[LDA] TiSiO4 [I-4m2, No. 119]: shear modulus (Hill average) = 25.71 GPa, Young's modulus (Hill average) = 72.07 GPa, highest zone-centre vibration of the computed cell = 1166 cm⁻¹, Poisson's ratio (Hill average) = 0.401, longitudinal speed of sound in a polycrystal = 9.049 km/s, transverse speed of sound in a polycrystal = 3.673 km/s
[PET-MAD-S 1.6 (machine-learned potential)] Ti2Ru3In [P4/mmm, No. 123]: shear modulus (Hill average) = 90.40 GPa, Young's modulus (Hill average) = 231.7 GPa, elastic constant C11 = 379.9 GPa, elastic constant C12 = 74.92 GPa, elastic constant C13 = 88.37 GPa, elastic constant C33 = 329.0 GPa
[SevenNet-l3i5 (machine-learned potential)] LaScF6 [Fm-3m, No. 225]: shear modulus (Hill average) = 24.82 GPa, Young's modulus (Hill average) = 68.20 GPa, elastic constant C11 = 200.1 GPa, elastic constant C12 = 35.34 GPa, elastic constant C44 = 7.69 GPa, Poisson's ratio (Hill average) = 0.374
[PET-OMat-S (machine-learned potential)] GaAl6As7 [R3m]: shear modulus (Hill average) = 39.55 GPa, Young's modulus (Hill average) = 98.85 GPa, elastic constant C11 = 125.6 GPa, elastic constant C12 = 40.28 GPa, elastic constant C13 = 31.70 GPa, elastic constant C33 = 133.6 GPa